* TaN (P-62m), Na on Ta's site, the lowest of the inequivalent sites, rich limits set by the pure elements or spontaneous vacancies, ignoring other compounds: PBEsol on r2SCAN geometries (remark: not checked against measurements; may not be converged with the cell's size) solution energy (Ta-rich, Na from bulk Na) 2.25 eV, solution energy (N-rich, Na from bulk Na) -0.44 eV